Computed values

compound & symmetry & case & functional & Voronoi atomic spin population ρ [electrons] \\
\hline
diamond cubic Si & Fd-3m, no. 227 & interstitial Cr atom (Cr_i), charge +1, spin 5/2, about Td symmetry, nucleus: Si with 4 Si at 2.35 to 2.36 Å, 5.95 Å from the atom with the most spin, mean of 12 alike & PBEsol on HSE06 geometries & 0.011 \\